[DD-RSH-CAM] SnH4 (C2/c), at 2 GPa: computed VBM–CBM gap = 6.51 eV
[WC+SOC] SnPdBaSi₂ (I4mm), shear strain of +1.5% between the [001] and [110] directions: computed VBM–CBM gap = 0.00 eV